First-principles data

GGA-PBEsol gives Al₂PAs (P3m1, no. 156) (+3.6% biaxial strain in the (0001) plane) a volume of 22.8 Å³ per atom.
MACE-MPA-0 (machine-learned potential) predicts that ScGa₂AlN₄ (Cmmm, no. 65) has a volume of 9.9 Å³ per atom.